At the PBEsol level, the (100) surface of V7Mo2 [C2/m] (17.9 Å film) shows a surface energy of 3.2 J/m^2.

According to HSE06, Pb4S2SeTe [C2] has a calculated widest band gap in the vicinity of the Fermi level of 0.901 eV and a calculated energy gap between occupied and unoccupied states of 0.901 eV.

According to SCAN+rVV10, Sb at the Te position (next to 2 Cd and 2 Mg) in CdMg₃Te₄ [P4̄m2] (1 out of 16) (remark: doubtful: it includes the strain energy of another functional's geometry) has an energy of substitution of 2.1 eV.

According to PBEsol, Ga3Al2N4P [Cm] has a near-Fermi-level density of states (DOS, window half-width ≈ 0.4 eV) of 0.087 states/eV per atom.

At the mBEEF level, a neutral vacant In site in BiIn₂Ni₆Sb [P6̄m2] (30-atom simulation cell, with respect to the elemental phases) (remark: doubtful: it includes the strain energy of another functional's geometry) shows a ΔEf of 2.9 eV.

At the HISS level, Cr at the Au position in delta-AuSn [P6₃/mmc] (1 out of 16) (remark: doubtful) shows a near-Fermi-level density of states (DOS, window half-width ≈ 0.4 eV) of 0.262 states/eV per atom and a total spin moment ms of the cell of 4.404 μB.

At the HSE06 level, lutetium scandium oxide (112̄0) [P6₃/mmc] (5.3 Å thick) shows a calculated Eg^dir of 3.881 eV.

At the r²SCAN+rVV10 level, Hf at the Zr position in InMn₄Zr [F4̄3m] (1 out of 4) shows a near-Fermi-level density of states (DOS, window half-width ≈ 0.4 eV) of 0.586 states/eV per atom, a spin polarization near the Fermi level of -3.35 %, a total spin moment ms of the cell of 52.32 μB and a largest on-site spin moment of 3.676 μB.

According to AM05+SOC, CuAl2-type Ta2Ni [I4/mcm] has a near-Fermi-level density of states (DOS, window half-width ≈ 0.4 eV) of 0.920 states/eV per atom.

According to HSE06, Ta substituting for Nb in a sheet of HfNb2Se6 (1 in 6) (remark: doubtful: it includes the strain energy of another functional's geometry) has an energy of substitution of -0.7 eV.

According to r2SCAN, Ga2AlP3 [C222] has a reciprocal of the direction-averaged inverse hole effective mass of 0.274 m_0.

According to PBEsol, a neutral Pd-on-Ga antisite in PdGa4Al [I4/mcm] (24-atom cell) has a near-Fermi-level density of states (DOS, window half-width ≈ 0.4 eV) of 0.318 states/eV per atom.

At the r2SCAN level, Ru8Si3Ge [Pm] shows a volumetric mass density of 10.11 g cm⁻³, a nearest-neighbor distance averaged over all atoms of 2.457 Å, a cell length a of 5.297 Å, a lattice parameter b of 4.032 Å, a c lattice constant of 7.428 Å and an angle between the a and c axes of the conventional cell of 90.16 degrees.

According to rVV10, diindium pentatelluride [C2/m] has a B0 of 22 GPa.

At the r2SCAN level, Hf5Ge3N [P63/mcm] shows a cell length a of 7.880 Å and a c lattice constant of 5.580 Å.

According to r²SCAN+D3(BJ), a two-dimensional structure of S₈Se₂TaW₄ [Cm] (layer count 2) has a cleavage energy of 0.5 J/m^2.

At the HSE06 level, the (010) surface of Be2ZnSe3 [Cc] (16.9 Å film) shows a VBM depth below vacuum of 6.4 eV.

At the r2SCAN level, a neutral O interstitial in ScPd14Ag [P4/mmm] (32-atom cell, from the pure elements) shows a ΔEf of -0.1 eV.

At the r2SCAN level, Co substituting for Mn in Sc2MnRh5B2 [P4/mbm] (1 in 4) (remark: not the ground state) shows an energy of substitution of 0.9 eV.

At the HSE06 level, CdHgSSe (100) [Pmn2₁] (10.6 Å thick) shows an EA of 4.4 eV.

At the r2SCAN level, NbV3As4Te4 [C2] shows a mean Nb–neighbor distance (9 nearest neighbors) of 2.812 Å and a mean V–neighbor distance (9 nearest neighbors) of 2.779 Å.

According to PBEsol, a neutral Hg antisite on the Ba site in BaHgSnSr [F4̄3m] (32-atom simulation cell, with respect to the elemental phases) has a ΔEf of 1.6 eV.

According to HSE06, a neutral Cl antisite on the Au site in a sheet of silver tetrachloroaurate (supercell size: 36 atoms) has a height difference Δz between the highest and lowest atoms of 2.975 Å, a mean outward relaxation of the nearest neighbours around the defect of -0.016 Å and a largest displacement of a host atom of 0.095 Å.

According to r2SCAN, the (010) surface of alpha-Rb2Te [Pnma] (5.5 Å film) has a surface energy of 0.2 J/m^2.